First-principles data

r2SCAN meta-GGA gives CoSnSi₂ (No. 164) a density of 6.01 g cm⁻³, a decomposition energy ΔEd (compound minus competing phases) of 271 meV per atom, a crystal binding energy relative to isolated atoms of 4.36 eV per atom and a density of states at the Fermi energy of 0.42 per eV per atom.

HSE06 hybrid DFT predicts that Li₆Ni₂MnSc₂VMo₄O₁₆ (No. 16) (remark: the magnetic order is undecided) has a maximum local magnetic moment of 4.14 μB, a magnetization of 0.07 T and a lowest energy among non-FM spin configurations, referenced to FM of -181 meV per magnetic atom.

r2SCAN meta-GGA predicts that the (10-17) surface of Y2Mn3Ge (R-3m) has a workfunction of 3.2 eV.

r2SCAN meta-GGA predicts that Ta₂₇Os₁₈C₂₆ (No. 143) has a density of 16.76 g cm⁻³, a decomposition energy ΔEd (compound minus competing phases) of 38 meV per atom, a crystal binding energy relative to isolated atoms of 8.35 eV per atom and a density of states at the Fermi energy of 0.37 per eV per atom.

r2SCAN meta-GGA gives Ba2La2NiAs4 (Pmmn) a density of 5.53 g cm⁻³, a decomposition energy ΔEd (compound minus competing phases) of 88 meV per atom, a crystal binding energy relative to isolated atoms of 4.44 eV per atom and a density of states at the Fermi energy of 0.41 per eV per atom.

GGA-PBEsol gives Ca₂FeRh₄B₄ (No. 69) a shear elastic modulus of 93 GPa and a Young's modulus E of 235 GPa.

r²SCAN+U gives Fe₃SnO₅F₃ (No. 6) an energy gain ΔE of the spin-spiral (SS) state vs. the lowest collinear state of 7.6 meV per magnetic atom, a spin rotation per unit length along the spiral propagation direction of 305 ° per nm, a modulation period of the spiral spin structure of 12 Å and an angular deviation δθ from collinearity for the nearest twisted spin pair in the magnetic spiral of 86 deg.

HSE06 hybrid DFT predicts that Li3FeN2 (Ia-3) has a computed min. direct gap of 3.33 eV.

r²SCAN+rVV10 gives Sc2SnTe5 (C2/m) a cell volume per atom of 32 Å^3/atom.

r2SCAN meta-GGA gives MgCoNi (Imma) an incompressibility of 128 GPa.

r²SCAN+U gives NaCo₂O₄ (No. 141) a computed min. direct gap of 1.55 eV.

r2SCAN meta-GGA gives HfTiMn₄ (No. 160) a cell volume per atom of 15 Å^3/atom.

r²SCAN+rVV10 predicts that InMoO4(O2) (P21/c) has a net magnetic moment μ of 0.0 Bohr magnetons per atom.

HSE06 hybrid DFT gives MnC6S (Amm2) a computed bandgap energy of 0.0 eV.

r2SCAN meta-GGA predicts that In₂Al₃N₅ (No. 194) has a net magnetic moment μ of 0.0 Bohr magnetons per atom.

r²SCAN+rVV10 predicts that MgSc2TaS6 (Imm2) has a computed min. direct gap of 0.13 eV.

r2SCAN meta-GGA predicts that FeNi₂ (No. 63) has a density of 8.72 g cm⁻³, a decomposition energy ΔEd (compound minus competing phases) of 55 meV per atom, a crystal binding energy relative to isolated atoms of 4.72 eV per atom and a density of states at the Fermi energy of 0.53 per eV per atom. Experiment gives FeNi2 (awaruite, Pm-3m) a density of 8.1 g/cm³ (natural mineral, specific gravity, minor Co, S and SiO2).

r2SCAN meta-GGA gives the (103) face of TlZr₂O₂ (No. 139) a surface energy σ of 1.1 J m-2.

r²SCAN+rVV10 gives Ni₃In₂Bi₅ (No. 2) a density of 9.23 g cm⁻³, a decomposition energy ΔEd (compound minus competing phases) of 32 meV per atom, a crystal binding energy relative to isolated atoms of 3.33 eV per atom and a density of states at the Fermi energy of 0.28 per eV per atom.

r2SCAN meta-GGA gives the (001) face of Na₅LiB₆O₁₂ (No. 5) a surface energy σ of 0.2 J m-2.

r²SCAN+rVV10 predicts that Al₂MoTe₄ (No. 89) has a maximum local magnetic moment of 0.79 μB, a magnetization of 0.00 T and a lowest energy among non-FM spin configurations, referenced to FM of -58 meV per magnetic atom.

r2SCAN meta-GGA gives Sr₃NiZn₂Sb₄ (No. 28) a formation enthalpy of -0.8 eV per atom.

r2SCAN meta-GGA gives Pt₈CrO₄(SO₄)₇ (No. 81) a density of 5.86 g cm⁻³, a decomposition energy ΔEd (compound minus competing phases) of 42 meV per atom and a crystal binding energy relative to isolated atoms of 4.37 eV per atom.

r2SCAN meta-GGA gives WMoSi₄ (No. 123) a formation enthalpy of -0.4 eV per atom.